DFT results

Formula  Space group  System  Method  Remark  Electron effective mass [m_e]
POCl  P4/nmm  -  SCAN+rVV10  -  0.28
ScGaTe3  Cmc2_1  -  r²SCAN+D3(BJ)  -  0.34
HfCrSi2C4  P3m1  -  r2SCAN  doubtful: the gap is so narrow that the bands may be inverted  0.18
Ba3MgO4  R-3c  -  PBEsol  -  0.49
Sn4AsI5  C2/m  -  r2SCAN  -  0.17
Rb2PBr5  I4mm  -  PBEsol  -  0.60
InGa3Al4As8  R3m  -  PBEsol  -  0.06
K3LuBr6  C2/m  -  r²SCAN+D3(BJ)-ATM  -  0.40
ScAgO2  P63/mmc  +0.5% biaxial strain in the (0001) plane  r2SCAN  -  0.60
GaAlB2N4  Pm  -  LDA  -  0.81
NaCaHgSb  F-43m  -  PBEsol  -  0.16
NaSnAs  P3m1  -  r2SCAN  -  0.24